{"compound": "Al2GeO5", "space_group": "Pnnm", "method": "r2SCAN meta-GGA", "Wulff shape elongation": 1.6, "equilibrium morphology flatness": 1.12, "surface area fraction of the dominant form on the equilibrium crystal shape [%]": 67, "mean specific surface energy of the Wulff polyhedron [J m⁻²]": 0.92, "formation energy of a 5 nm nanoparticle [eV atom⁻¹]": -2.646, "Wadell sphericity of the Wulff polyhedron": 0.831}
{"compound": "scandium hafnium nitride (Sc5HfN6)", "space_group": "C2/m, monoclinic", "method": "r2SCAN meta-GGA", "Wulff shape elongation": 1, "equilibrium morphology flatness": 1, "mean specific surface energy of the Wulff polyhedron [J m⁻²]": 1.457, "formation energy of a 5 nm nanoparticle [eV atom⁻¹]": -2.042, "Wadell sphericity of the Wulff polyhedron": 0.81}
{"compound": "calcium aluminum germanide (Ca2Al3Ge)", "space_group": "R-3m, rhombohedral", "method": "r2SCAN meta-GGA", "Wulff shape elongation": 1, "equilibrium morphology flatness": 1.11, "surface area fraction of the dominant form on the equilibrium crystal shape [%]": 21, "mean specific surface energy of the Wulff polyhedron [J m⁻²]": 0.907, "formation energy of a 5 nm nanoparticle [eV atom⁻¹]": -0.266, "Wadell sphericity of the Wulff polyhedron": 0.97}
{"compound": "orthorhombic GdTiO3", "method": "r2SCAN meta-GGA", "Wulff shape elongation": 1, "equilibrium morphology flatness": 1.02, "surface area fraction of the dominant form on the equilibrium crystal shape [%]": 52, "mean specific surface energy of the Wulff polyhedron [J m⁻²]": 1.391, "formation energy of a 5 nm nanoparticle [eV atom⁻¹]": -3.360, "Wadell sphericity of the Wulff polyhedron": 0.94}
{"compound": "HfTaSe4", "space_group": "C2/m", "method": "r2SCAN meta-GGA", "Wulff shape elongation": 1.26, "surface area fraction of the dominant form on the equilibrium crystal shape [%]": 81}
{"compound": "rubidium gallium selenide (Rb2Ga2Se3)", "space_group": "C2/m, monoclinic", "method": "r²SCAN+rVV10", "Wulff shape elongation": 1.15, "equilibrium morphology flatness": 1.02, "surface area fraction of the dominant form on the equilibrium crystal shape [%]": 53, "mean specific surface energy of the Wulff polyhedron [J m⁻²]": 0.36, "formation energy of a 5 nm nanoparticle [eV atom⁻¹]": -0.976, "Wadell sphericity of the Wulff polyhedron": 0.863}
{"compound": "Mn-Fe-Ga compound Mn3Fe3Ga2", "space_group": "Pmmm, orthorhombic", "method": "r2SCAN meta-GGA", "Wulff shape elongation": 1, "equilibrium morphology flatness": 1.02, "mean specific surface energy of the Wulff polyhedron [J m⁻²]": 1.808, "formation energy of a 5 nm nanoparticle [eV atom⁻¹]": 0.074, "Wadell sphericity of the Wulff polyhedron": 0.94}
{"compound": "scandium iridium germanide (Sc2Ir12Ge7)", "space_group": "P-6, hexagonal", "method": "r2SCAN meta-GGA", "remark": "with most of the surface rearranged", "Wulff shape elongation": 1, "equilibrium morphology flatness": 1.061, "mean specific surface energy of the Wulff polyhedron [J m⁻²]": 1.72, "formation energy of a 5 nm nanoparticle [eV atom⁻¹]": -0.225, "Wadell sphericity of the Wulff polyhedron": 0.94}
{"compound": "hafnium nitride (Hf4N5)", "space_group": "I4/m, tetragonal", "method": "r²SCAN+rVV10", "Wulff shape elongation": 1, "equilibrium morphology flatness": 1, "surface area fraction of the dominant form on the equilibrium crystal shape [%]": 57.7, "mean specific surface energy of the Wulff polyhedron [J m⁻²]": 1.72, "formation energy of a 5 nm nanoparticle [eV atom⁻¹]": -1.736, "Wadell sphericity of the Wulff polyhedron": 0.85}
{"compound": "promethium mercury selenide (Pm2HgSe)", "space_group": "P4/mmm, tetragonal", "method": "r2SCAN meta-GGA", "Wulff shape elongation": 1.07, "equilibrium morphology flatness": 1, "mean specific surface energy of the Wulff polyhedron [J m⁻²]": 0.74, "formation energy of a 5 nm nanoparticle [eV atom⁻¹]": -1.102, "contribution of {001} to the surface area of the equilibrium crystal shape (ECS) [%]": 27.3}
{"compound": "silver indium telluride (Ag2InTe3)", "space_group": "Cc, monoclinic", "method": "r²SCAN+rVV10", "remark": "with most of the surface rearranged", "Wulff shape elongation": 1.05, "equilibrium morphology flatness": 1.02, "mean specific surface energy of the Wulff polyhedron [J m⁻²]": 0.398, "formation energy of a 5 nm nanoparticle [eV atom⁻¹]": -0.081, "Wadell sphericity of the Wulff polyhedron": 0.96}
{"compound": "platinum telluride (Pt3Te8)", "space_group": "R-3, rhombohedral", "method": "r²SCAN+rVV10", "remark": "with most of the surface rearranged", "Wulff shape elongation": 1.17, "equilibrium morphology flatness": 1, "surface area fraction of the dominant form on the equilibrium crystal shape [%]": 37, "mean specific surface energy of the Wulff polyhedron [J m⁻²]": 0.50, "formation energy of a 5 nm nanoparticle [eV atom⁻¹]": -0.167, "Wadell sphericity of the Wulff polyhedron": 0.95}
{"compound": "La-Co-In compound La6CoIn2", "space_group": "C2/m, monoclinic", "method": "r2SCAN meta-GGA", "Wulff shape elongation": 1.01, "equilibrium morphology flatness": 1, "surface area fraction of the dominant form on the equilibrium crystal shape [%]": 45, "mean specific surface energy of the Wulff polyhedron [J m⁻²]": 0.615, "formation energy of a 5 nm nanoparticle [eV atom⁻¹]": -0.191, "Wadell sphericity of the Wulff polyhedron": 0.89}
{"compound": "gallium aluminum oxide (Ga2Al4O9)", "space_group": "P-3c1, trigonal", "method": "r2SCAN meta-GGA", "Wulff shape elongation": 1, "equilibrium morphology flatness": 1.17, "surface area fraction of the dominant form on the equilibrium crystal shape [%]": 36, "mean specific surface energy of the Wulff polyhedron [J m⁻²]": 1.80, "formation energy of a 5 nm nanoparticle [eV atom⁻¹]": -2.760, "Wadell sphericity of the Wulff polyhedron": 0.941}
{"compound": "Sr-Sn compound SrSn3", "space_group": "R-3m, rhombohedral", "method": "r²SCAN+rVV10", "Wulff shape elongation": 1, "equilibrium morphology flatness": 1.15, "surface area fraction of the dominant form on the equilibrium crystal shape [%]": 18, "mean specific surface energy of the Wulff polyhedron [J m⁻²]": 0.572, "formation energy of a 5 nm nanoparticle [eV atom⁻¹]": -0.309, "Wadell sphericity of the Wulff polyhedron": 0.96}
{"compound": "Sc2PCl2", "space_group": "P-3m1, trigonal", "method": "r²SCAN+rVV10", "Wulff shape elongation": 1, "equilibrium morphology flatness": 5.931, "surface area fraction of the dominant form on the equilibrium crystal shape [%]": 73, "mean specific surface energy of the Wulff polyhedron [J m⁻²]": 0.28, "formation energy of a 5 nm nanoparticle [eV atom⁻¹]": -2.082, "Wadell sphericity of the Wulff polyhedron": 0.57}
{"compound": "hafnium germanide (Hf3Ge)", "space_group": "Pm-3m, cubic", "method": "r2SCAN meta-GGA", "Wulff shape elongation": 1, "equilibrium morphology flatness": 1, "surface area fraction of the dominant form on the equilibrium crystal shape [%]": 48, "mean specific surface energy of the Wulff polyhedron [J m⁻²]": 1.719, "formation energy of a 5 nm nanoparticle [eV atom⁻¹]": -0.007, "Wadell sphericity of the Wulff polyhedron": 0.95}
{"compound": "neodymium bismuth oxide (Nd2BiO)", "space_group": "P4/nmm, tetragonal", "method": "r2SCAN meta-GGA", "Wulff shape elongation": 1, "equilibrium morphology flatness": 1.279, "surface area fraction of the dominant form on the equilibrium crystal shape [%]": 34, "mean specific surface energy of the Wulff polyhedron [J m⁻²]": 0.78, "formation energy of a 5 nm nanoparticle [eV atom⁻¹]": -1.967, "Wadell sphericity of the Wulff polyhedron": 0.91}
{"compound": "InSi2Sb", "space_group": "I-42d, tetragonal", "method": "r²SCAN+rVV10", "remark": "with most of the surface rearranged", "Wulff shape elongation": 1, "equilibrium morphology flatness": 1.1, "surface area fraction of the dominant form on the equilibrium crystal shape [%]": 36, "mean specific surface energy of the Wulff polyhedron [J m⁻²]": 0.809, "formation energy of a 5 nm nanoparticle [eV atom⁻¹]": 0.386, "Wadell sphericity of the Wulff polyhedron": 0.97}
{"compound": "magnesium titanium oxide (MgTi3O)", "space_group": "Cmcm, orthorhombic", "method": "r2SCAN meta-GGA", "Wulff shape elongation": 1.04, "equilibrium morphology flatness": 1.048, "surface area fraction of the dominant form on the equilibrium crystal shape [%]": 22, "mean specific surface energy of the Wulff polyhedron [J m⁻²]": 1.69, "formation energy of a 5 nm nanoparticle [eV atom⁻¹]": -0.873, "Wadell sphericity of the Wulff polyhedron": 0.95}
{"compound": "Ta-Ga-Al compound Ta2Ga3Al3", "space_group": "P-4m2, tetragonal", "method": "r2SCAN meta-GGA", "Wulff shape elongation": 1.02, "equilibrium morphology flatness": 1, "mean specific surface energy of the Wulff polyhedron [J m⁻²]": 1.68, "formation energy of a 5 nm nanoparticle [eV atom⁻¹]": -0.112, "Wadell sphericity of the Wulff polyhedron": 0.94}
{"compound": "Zr6MnBi2", "space_group": "P-62m", "method": "r2SCAN meta-GGA", "Wulff shape elongation": 1.23, "equilibrium morphology flatness": 1, "surface area fraction of the dominant form on the equilibrium crystal shape [%]": 42, "mean specific surface energy of the Wulff polyhedron [J m⁻²]": 1.354, "formation energy of a 5 nm nanoparticle [eV atom⁻¹]": -0.100, "Wadell sphericity of the Wulff polyhedron": 0.95}
{"compound": "Li2WO3(TeO3)", "space_group": "P2_1/c, monoclinic", "method": "r²SCAN+rVV10", "remark": "with most of the surface rearranged", "Wulff shape elongation": 1.15, "equilibrium morphology flatness": 1.15, "surface area fraction of the dominant form on the equilibrium crystal shape [%]": 27, "mean specific surface energy of the Wulff polyhedron [J m⁻²]": 0.73, "formation energy of a 5 nm nanoparticle [eV atom⁻¹]": -1.978, "Wadell sphericity of the Wulff polyhedron": 0.935}
{"compound": "Sc6GeTe5", "space_group": "C2/m", "method": "r2SCAN meta-GGA", "Wulff shape elongation": 1.01, "equilibrium morphology flatness": 1.009, "surface area fraction of the dominant form on the equilibrium crystal shape [%]": 63, "mean specific surface energy of the Wulff polyhedron [J m⁻²]": 0.48, "formation energy of a 5 nm nanoparticle [eV atom⁻¹]": -1.181, "Wadell sphericity of the Wulff polyhedron": 0.81}
{"compound": "yttrium vanadium oxide (YVO3)", "space_group": "Pnma, orthorhombic", "method": "r2SCAN meta-GGA", "Wulff shape elongation": 1.04, "equilibrium morphology flatness": 1.06, "mean specific surface energy of the Wulff polyhedron [J m⁻²]": 1.52, "formation energy of a 5 nm nanoparticle [eV atom⁻¹]": -3.165, "Wadell sphericity of the Wulff polyhedron": 0.929}
{"compound": "yttrium gallium telluride (Y3GaTe2)", "space_group": "Immm, orthorhombic", "method": "r²SCAN+rVV10", "Wulff shape elongation": 1.11, "equilibrium morphology flatness": 1.052, "surface area fraction of the dominant form on the equilibrium crystal shape [%]": 45, "mean specific surface energy of the Wulff polyhedron [J m⁻²]": 0.76, "formation energy of a 5 nm nanoparticle [eV atom⁻¹]": -1.141, "Wadell sphericity of the Wulff polyhedron": 0.84}
{"compound": "bismuth gallium oxide (Bi2Ga4O9)", "space_group": "Pbam, orthorhombic", "method": "r²SCAN+rVV10", "Wulff shape elongation": 1.11, "equilibrium morphology flatness": 1.06, "surface area fraction of the dominant form on the equilibrium crystal shape [%]": 25, "mean specific surface energy of the Wulff polyhedron [J m⁻²]": 1.15, "formation energy of a 5 nm nanoparticle [eV atom⁻¹]": -1.776, "Wadell sphericity of the Wulff polyhedron": 0.92}
{"compound": "thorium digermanide", "space_group": "Cmmm, orthorhombic", "method": "r2SCAN meta-GGA", "Wulff shape elongation": 1.07, "equilibrium morphology flatness": 1.192, "surface area fraction of the dominant form on the equilibrium crystal shape [%]": 24, "mean specific surface energy of the Wulff polyhedron [J m⁻²]": 1.08, "formation energy of a 5 nm nanoparticle [eV atom⁻¹]": -0.473, "Wadell sphericity of the Wulff polyhedron": 0.95}
{"compound": "Ca3Rh4Ge4", "space_group": "I-43m", "method": "r2SCAN meta-GGA", "Wulff shape elongation": 1, "equilibrium morphology flatness": 1, "mean specific surface energy of the Wulff polyhedron [J m⁻²]": 1.30, "formation energy of a 5 nm nanoparticle [eV atom⁻¹]": -0.635, "Wadell sphericity of the Wulff polyhedron": 0.99, "contribution of {100} to the surface area of the equilibrium crystal shape (ECS) [%]": 1}
{"compound": "silver(II) trifluoromethanesulfonate", "space_group": "P-1, triclinic", "method": "r²SCAN+rVV10", "Wulff shape elongation": 1.41, "equilibrium morphology flatness": 1.97, "surface area fraction of the dominant form on the equilibrium crystal shape [%]": 49, "mean specific surface energy of the Wulff polyhedron [J m⁻²]": 0.14, "formation energy of a 5 nm nanoparticle [eV atom⁻¹]": -1.366}
{"compound": "C49 hafnium disilicide", "method": "r2SCAN meta-GGA", "Wulff shape elongation": 1.02, "equilibrium morphology flatness": 1.192, "surface area fraction of the dominant form on the equilibrium crystal shape [%]": 28, "mean specific surface energy of the Wulff polyhedron [J m⁻²]": 1.57, "formation energy of a 5 nm nanoparticle [eV atom⁻¹]": -0.360, "Wadell sphericity of the Wulff polyhedron": 0.95}
{"compound": "Ni3O4", "space_group": "Cmmm", "method": "r2SCAN meta-GGA", "Wulff shape elongation": 1.14, "equilibrium morphology flatness": 1.111, "mean specific surface energy of the Wulff polyhedron [J m⁻²]": 1.32, "formation energy of a 5 nm nanoparticle [eV atom⁻¹]": -1.006}